DFT results

r²SCAN predicts that Mn2Hg3Se2Te3 (space group C2/m, no. 12) has a net magnetization of 0.61 μ_B/atom.
SevenNet-l3i5 (machine-learned potential) predicts that ZrV5Cr2 (space group I4/mmm, no. 139) (remark: without LO-TO splitting) has a top zone-centre optical mode of 261 1/cm.
HSE06+D3 predicts that C6N6O3 (space group P21) (at 2 GPa) has a volume per atom of 11.7 Å^3/atom.
rev-vdW-DF2 predicts that ScSe3 (space group Cmcm, no. 63) has a volume per atom of 21.2 Å^3/atom.
r²SCAN gives Au4Ga (space group I-42m, no. 121) a density of electronic states g(E) within roughly 0.2 eV on either side of the Fermi level of 0.355 states/eV per atom.
HSE gives MgZn3Cd2S2Se4 (space group Cm, no. 8) a theoretical min. direct gap of 2.184 eV.
SevenNet-0 (machine-learned potential) gives Ir3CuZn4 (space group Pmmm, no. 47) a volume per atom of 13.9 Å^3/atom.
GGA-PBEsol gives Mg2AgF5 (space group Cmcm, no. 63) ((001) in-plane biaxial strain of -1%) an elastic strain energy of 1.025 meV atom⁻¹ and a mean in-plane stress (negative in compression) of -1.328 GPa.